| Formula | Symmetry | Method | Density of states within about 0.2 eV of the Fermi level [states/eV per atom] | Mean Fermi velocity [10⁵ m/s] | Spin polarisation near the Fermi level [%] | Largest spin moment on one atom [μB] |
|---|---|---|---|---|---|---|
| Co3N | P-6m2 | DFT (LDA) | 0.843 | 2.264 | -54.70 | 1.851 |